Computed values

formula, symmetry, case, method, result
SrCu2SiS4, I-42m, "+3.6% biaxial strain in the (001) plane, other dimensions held", HISS, lowest zone-centre optic mode frequency (negative when imaginary) 30.13 cm-1
aluminum phosphate (AlPO4), P2_1, ε_biax = -2.4% in the (001) plane, PBEsol, lowest zone-centre optic mode frequency (negative when imaginary) 47.66 cm-1
In2AlPAs2, P3m1, -, r2SCAN, "lowest zone-centre optic mode frequency (negative when imaginary) 47.78 cm-1; lattice thermal conductivity at room temperature, averaged over x, y and z 24.57 W/m-K; phonon thermal conductivity perpendicular to the c-axis at room temperature 27.02 W/m-K; c-axis phonon thermal conductivity κ_ph at room temperature 19.68 W/m-K; average κ_L at room temperature (isotopically pure) 24.64 W/m-K"
V2CGa, R-3m, -, HSE06, lowest zone-centre optic mode frequency (negative when imaginary) 130.0 cm-1